First-principles data

crystal	symmetry	theory	remark	result
rock salt lanthanum mononitride	Fm-3m, cubic	r²SCAN	-	shear elastic modulus 72 GPa; modulus of elasticity in tension 183 GPa
FeCo2P2	C2/m	GGA-PBE	-	average volume per atom 11.8 Å3/atom
triclinic ordered Hf₀.₇₅Zr₀.₂₅O₂	P1, triclinic	r²SCAN	-	shear elastic modulus 115 GPa; modulus of elasticity in tension 294 GPa
rhombohedral F₆IRb	R-3m, rhombohedral	GGA-PBE	-	average volume per atom 20.9 Å3/atom
MoCoSi	Cmcm	r²SCAN	-	average volume per atom 12.0 Å3/atom
Na2Ti3Cl8	R3m	r²SCAN	-	mass density 2.76 g/cm3; cohesive energy (E_coh) 3.90 eV per atom
Na2CrCl4	P21/c	PBEsol+DMFT at 600 K	-	magnetic-ion share of the DOS at whichever edge of that gap has the smaller share 76 %
ScCr2VO6	R3	r²SCAN+rVV10	-	average volume per atom 10.2 Å3/atom
EuZr2NbN4	P63/mmc	r²SCAN	the magnetic order is undecided	maximum local magnetic moment 6.57 μ_B; μ_0M_s 0.82 T; magnitude of the spin polarization at the Fermi level 23 %; E(lowest non-FM order) − E(FM) 3 meV per magnetic atom
hexagonal B₂SnTi₂	P-6m2, hexagonal	r²SCAN	-	average volume per atom 12.8 Å3/atom
rhombohedral Au₃Cl₆Lu	R-3, rhombohedral	r²SCAN	-	total magnetic moment per atom 0.00 Bohr magnetons per atom
hexagonal BeCr₃P₂Ta₃	P-62m, hexagonal	r²SCAN	-	mass density 10.98 g/cm3; ΔE vs. competing phases 60 meV atom⁻¹; cohesive energy (E_coh) 5.48 eV per atom; total DOS at the Fermi energy 0.51 per eV per atom
rhombohedral Co₄MnP	R3m, rhombohedral	r²SCAN	-	enthalpy of formation -0.17 eV per atom
monoclinic MnO₇Rb₂V₂	C2/m, monoclinic	r²SCAN+U	-	calculated minimum direct energy gap 2.56 eV
cubic Al₃ClHf₃Li₄O₁₂	P-43n, cubic	r²SCAN	-	calculated band gap 5.13 eV
trigonal Br₄Ge₂Sr	P-3m1, trigonal	r²SCAN+rVV10	-	enthalpy of formation -1.21 eV per atom